| crystal | case | method | remark | result |
|---|---|---|---|---|
| Si0.5Ge0.5(100)-(2×1) slab with every dimer atom bonded to a single F | etch step (*Ge)GeF3 + F2(g) → *GeF + GeF4(g) (F2 breaking the last Ge-Ge back bond; once the site has reacted with 2 F2), 1.22 nm² cell | HSE06-D3(BJ)//r²SCAN+rVV10 | not checked against measurements; one random arrangement of the alloy | reaction energy at infinite separation of both reactants and products -5.16 eV |
| one additional Ar atom incorporated in an amorphous TaN matrix | in one cell, at the most stable site, with nearby atoms N 2.54, N 2.68, Ta 2.75, Ta 2.76, N 2.81, Ta 2.83, N 2.84, N 2.85, Ta 2.86, N 2.91, Ta 3.25, Ta 3.26, Ta 3.37, Ta 3.45, Ta 3.48 Å away, without zero-point energy | DFT (r2SCAN) | not checked against measurements; a learned potential made the glass | dissolution energy at the most stable site per atom, from Ar gas 3.34 eV |